[r2SCAN meta-GGA] amorphous phase of InGaZnO₄ (270 K/ps quench), Ga atom (bonded to 4 O; 3.58 Å from the defect) at an O vacancy holding one H (charge -1; as H on metal; the missing O was bonded to 2 In and 1 Ga; nearest metals Ga at 1.6 Å, In at 2.1 Å, In at 2.7 Å, Ga at 3.5 Å and Ga at 3.6 Å) (remark: not checked against measurements; a learned potential made the glass; it may ionize in a larger cell; metals trap two of the electrons, and in HSE06 such forms are almost never as stable as charge +1; without the cell's charged background, about 0.2 eV higher per unit of positive charge; with the core hole its sign may differ): initial-state Ga 1s binding-energy shift (relative to its element's mean in the defect-free film) = 0.07 eV, initial-state Ga 1s binding-energy shift (relative to the same atom without the defect) = -0.18 eV